Computed values

1. Mn3Fe2Sn(PO4)6 (P1, #1): r2SCAN+U B0 137 GPa
2. Na3La2UTe6 (C2/m, #12): r2SCAN+rVV10 hole effective mass along b 3.8 m₀, effective hole mass 29° away from the [101] direction 26 m₀
3. Na5WO6 (C2/m, #12): r2SCAN resistivity × MFP, worst axis 412 ×10⁻¹⁶ Ω m², spin polarization of the current -100 %
4. NbMn4Fe (F-43m, #216): r2SCAN elastic stiffness constant C11 250 GPa, elastic stiffness constant C12 71.2 GPa, elastic stiffness constant C44 91.9 GPa